First-principles data

compound  symmetry  method  remark  Cs₂LiInCl₆–K₂LiInCl₆ mixing energy (P-3m1 endmembers as reference) [meV/atom]
CsKLiInCl6  P3m1  r2SCAN meta-GGA  doubtful: the cell and its end members may not have kept one structure  2.225